Calculated properties

Q: What does PBEsol+DMFT give for HfRu2Sb [P4/mmm]?
A: The largest lasting magnetic moment of any d shell in the paramagnetic regime is 0.074 μ_B, the highest instantaneous on-site magnetic moment of the d electrons is 1.447 μ_B and the ratio of the quasiparticle effective mass to the band mass is 1.116.

Q: What does PBEsol+DMFT give for tetragonal Au8FeMnSc2 [I4/mmm, tetragonal]?
A: The largest lasting magnetic moment of any d shell in the paramagnetic regime is 3.878 μ_B and the highest instantaneous on-site magnetic moment of the d electrons is 3.967 μ_B.

Task: estimate the PBEsol+DMFT result for monoclinic NiCo3Cr [Cm, monoclinic].
Answer: largest lasting magnetic moment of any d shell in the paramagnetic regime 0.890 μ_B, highest instantaneous on-site magnetic moment of the d electrons 2.345 μ_B and ratio of the quasiparticle effective mass to the band mass 1.978

Task: estimate the PBEsol+DMFT result for orthorhombic VCdAg2S2Te2 [Fmm2, orthorhombic].
Answer: largest lasting magnetic moment of any d shell in the paramagnetic regime 1.385 μ_B, highest instantaneous on-site magnetic moment of the d electrons 2.135 μ_B and ratio of the quasiparticle effective mass to the band mass 2.536

Task: estimate the PBEsol+DMFT result for monoclinic V2MgO6 [C2/m, monoclinic] (ε_biax = -2.4% in the (010) plane, all other strains zero).
Answer: largest lasting magnetic moment of any d shell in the paramagnetic regime 0.089 μ_B and highest instantaneous on-site magnetic moment of the d electrons 1.462 μ_B

Q: What does PBEsol+DMFT give for tetragonal IrV [I41/amd, tetragonal]?
A: The largest lasting magnetic moment of any d shell in the paramagnetic regime is 0.285 μ_B, the highest instantaneous on-site magnetic moment of the d electrons is 1.854 μ_B and the ratio of the quasiparticle effective mass to the band mass is 1.277.

Task: estimate the PBEsol+DMFT result for tetragonal Mn2Cd3SeTe4 [I-4m2, tetragonal] (remark: not the ground state).
Answer: largest lasting magnetic moment of any d shell in the paramagnetic regime 4.824 μ_B and highest instantaneous on-site magnetic moment of the d electrons 4.842 μ_B

Task: estimate the PBEsol+DMFT result for L12 AlNi3 (+0.8% (001) biaxial strain).
Answer: largest lasting magnetic moment of any d shell in the paramagnetic regime 0.157 μ_B, highest instantaneous on-site magnetic moment of the d electrons 1.004 μ_B and ratio of the quasiparticle effective mass to the band mass 1.668

Q: What does PBEsol+DMFT give for monoclinic Cu2SbPS8 [C2, monoclinic]?
A: The largest lasting magnetic moment of any d shell in the paramagnetic regime is 0.000 μ_B and the highest instantaneous on-site magnetic moment of the d electrons is 0.587 μ_B.

Q: What does PBEsol+DMFT give for monoclinic Rh2Mn [C2/m, monoclinic] (remark: not the ground state)?
A: The largest lasting magnetic moment of any d shell in the paramagnetic regime is 3.568 μ_B and the highest instantaneous on-site magnetic moment of the d electrons is 3.755 μ_B.

Q: What does PBEsol+DMFT give for tetragonal Nb2SiGeSe2 [P-4m2, tetragonal]?
A: The largest lasting magnetic moment of any d shell in the paramagnetic regime is 0.115 μ_B, the highest instantaneous on-site magnetic moment of the d electrons is 1.710 μ_B and the ratio of the quasiparticle effective mass to the band mass is 1.101.

Q: What does PBEsol+DMFT give for D022 Pd3Nb?
A: The largest lasting magnetic moment of any d shell in the paramagnetic regime is 0.176 μ_B, the highest instantaneous on-site magnetic moment of the d electrons is 1.771 μ_B and the ratio of the quasiparticle effective mass to the band mass is 1.153.

Task: estimate the PBEsol+DMFT result for HfIrCo4 [F-43m].
Answer: largest lasting magnetic moment of any d shell in the paramagnetic regime 0.700 μ_B, highest instantaneous on-site magnetic moment of the d electrons 1.573 μ_B and ratio of the quasiparticle effective mass to the band mass 1.949

Q: What does PBEsol+DMFT give for monoclinic TiTa2HfN2 [Pm, monoclinic]?
A: The largest lasting magnetic moment of any d shell in the paramagnetic regime is 0.054 μ_B, the highest instantaneous on-site magnetic moment of the d electrons is 1.488 μ_B and the ratio of the quasiparticle effective mass to the band mass is 1.049.

Q: What does PBEsol+DMFT give for tetragonal Al2Ru [I4/mmm, tetragonal]?
A: The largest lasting magnetic moment of any d shell in the paramagnetic regime is 0.074 μ_B, the highest instantaneous on-site magnetic moment of the d electrons is 1.382 μ_B and the ratio of the quasiparticle effective mass to the band mass is 1.100.

Q: What does PBEsol+DMFT give for orthorhombic Al4AuRu3 [Pmmm, orthorhombic]?
A: The largest lasting magnetic moment of any d shell in the paramagnetic regime is 0.050 μ_B, the highest instantaneous on-site magnetic moment of the d electrons is 1.370 μ_B and the ratio of the quasiparticle effective mass to the band mass is 1.098.

Task: estimate the PBEsol+DMFT result for Ni2Cd3 [P-3m1] (on the lattice of Pd2Cd3).
Answer: largest lasting magnetic moment of any d shell in the paramagnetic regime 0.137 μ_B, highest instantaneous on-site magnetic moment of the d electrons 0.923 μ_B and ratio of the quasiparticle effective mass to the band mass 1.502

Q: What does PBEsol+DMFT give for orthorhombic Sn2GaMn6Si3 [Cmmm, orthorhombic]?
A: The largest lasting magnetic moment of any d shell in the paramagnetic regime is 1.437 μ_B, the highest instantaneous on-site magnetic moment of the d electrons is 2.330 μ_B and the ratio of the quasiparticle effective mass to the band mass is 2.777.

Task: estimate the PBEsol+DMFT result for MgTiPd2 [Fm-3m].
Answer: largest lasting magnetic moment of any d shell in the paramagnetic regime 0.391 μ_B, highest instantaneous on-site magnetic moment of the d electrons 1.696 μ_B and ratio of the quasiparticle effective mass to the band mass 1.275

Q: What does PBEsol+DMFT give for Cr2WRh9 [P-3m1]?
A: The largest lasting magnetic moment of any d shell in the paramagnetic regime is 2.215 μ_B and the highest instantaneous on-site magnetic moment of the d electrons is 2.947 μ_B.

Q: What does PBEsol+DMFT give for orthorhombic AlFeMn [Fmm2, orthorhombic]?
A: The largest lasting magnetic moment of any d shell in the paramagnetic regime is 0.716 μ_B, the highest instantaneous on-site magnetic moment of the d electrons is 2.126 μ_B and the ratio of the quasiparticle effective mass to the band mass is 1.855.

Q: What does PBEsol+DMFT give for MoRuIrO6 [P3m1] (+1% biaxial strain in the (0001) plane, other dimensions held)?
A: The largest lasting magnetic moment of any d shell in the paramagnetic regime is 1.833 μ_B and the highest instantaneous on-site magnetic moment of the d electrons is 2.172 μ_B.

Task: estimate the PBEsol+DMFT result for monoclinic SnTiTe6 [Pm, monoclinic].
Answer: largest lasting magnetic moment of any d shell in the paramagnetic regime 0.060 μ_B, highest instantaneous on-site magnetic moment of the d electrons 1.588 μ_B and ratio of the quasiparticle effective mass to the band mass 1.027

Q: What does PBEsol+DMFT give for cubic GaPtNb [F-43m, cubic]?
A: The largest lasting magnetic moment of any d shell in the paramagnetic regime is 0.018 μ_B and the highest instantaneous on-site magnetic moment of the d electrons is 1.724 μ_B.

Q: What does PBEsol+DMFT give for Zr3VCN [Imm2]?
A: The largest lasting magnetic moment of any d shell in the paramagnetic regime is 0.313 μ_B, the highest instantaneous on-site magnetic moment of the d electrons is 1.895 μ_B and the ratio of the quasiparticle effective mass to the band mass is 1.222.

Task: estimate the PBEsol+DMFT result for orthorhombic TiNa2Tl2Te4 [C222, orthorhombic].
Answer: largest lasting magnetic moment of any d shell in the paramagnetic regime 0.000 μ_B and highest instantaneous on-site magnetic moment of the d electrons 1.540 μ_B

Task: estimate the PBEsol+DMFT result for tetragonal PdAuCaGe2 [I-4m2, tetragonal].
Answer: largest lasting magnetic moment of any d shell in the paramagnetic regime 0.001 μ_B, highest instantaneous on-site magnetic moment of the d electrons 0.679 μ_B and ratio of the quasiparticle effective mass to the band mass 1.006

Task: estimate the PBEsol+DMFT result for cubic SnNiLuLi [F-43m, cubic] (-1% (001) biaxial strain).
Answer: largest lasting magnetic moment of any d shell in the paramagnetic regime 0.000 μ_B and highest instantaneous on-site magnetic moment of the d electrons 0.982 μ_B

Q: What does PBEsol+DMFT give for orthorhombic AgNi5 [Cmmm, orthorhombic] (constrained to the Ni5In lattice)?
A: The largest lasting magnetic moment of any d shell in the paramagnetic regime is 0.452 μ_B, the highest instantaneous on-site magnetic moment of the d electrons is 1.035 μ_B and the ratio of the quasiparticle effective mass to the band mass is 2.712.

Q: What does PBEsol+DMFT give for tetragonal PtMn2Ge [P4/mmm, tetragonal] (-3.6% uniaxial strain parallel to [100])?
A: The largest lasting magnetic moment of any d shell in the paramagnetic regime is 3.510 μ_B and the highest instantaneous on-site magnetic moment of the d electrons is 3.674 μ_B.

Q: What does PBEsol+DMFT give for rhombohedral Rh3Ca2Sb [R-3m, rhombohedral]?
A: The largest lasting magnetic moment of any d shell in the paramagnetic regime is 0.055 μ_B, the highest instantaneous on-site magnetic moment of the d electrons is 1.084 μ_B and the ratio of the quasiparticle effective mass to the band mass is 1.134.

Task: estimate the PBEsol+DMFT result for C54 TiSi2 (-1.2% uniaxial strain parallel to [001]).
Answer: largest lasting magnetic moment of any d shell in the paramagnetic regime 0.063 μ_B, highest instantaneous on-site magnetic moment of the d electrons 1.637 μ_B and ratio of the quasiparticle effective mass to the band mass 1.094